According to DFT-PBEsol, orthorhombic Mn2Co2HfZrSi4 (C222) has a transverse speed of sound in a polycrystal of 3.380 km/s and an elastic Debye temperature of 472.9 K.
At the DD-RSH-CAM level, cubic Cs2LiTlCl6 (Fm-3m) shows a calculated band gap of 4.42 eV.
At the optB88-vdW level, monoclinic VRh (P2/m) shows a density of states within about 0.2 eV of the Fermi level of 0.762 states/eV per atom.
At the DFT-r2SCAN level, rhombohedral CsErTe2 (R-3m) (remark: not the ground state; doubtful: the cell isn't fully relaxed) shows a largest spin moment on one atom of 2.872 μB.
At the AM05 level, tetragonal LaCu2GeSi (I4mm) shows a density of states within about 0.2 eV of the Fermi level of 0.281 states/eV per atom.
According to DFT-HSE06, LaYAl2 (P4/mmm) (remark: without LO-TO splitting) has a highest zone-center phonon frequency of 216 cm⁻¹.
At the AM05 level, In6SbAs5 (Cm) shows a density of states within about 0.4 eV of the Fermi level of 0.073 states/eV per atom.
At the r2SCAN+D3(BJ) level, hexagonal La3RhAl3Sn2 (P-62m) shows a density of states within about 0.2 eV of the Fermi level of 0.355 states/eV per atom.